Computed values

Nb3Mo3Ni2 [No. 99] was studied in PBEsol, where its lowest zone-center optical phonon frequency (negative if imaginary) equals 122.5 1/cm.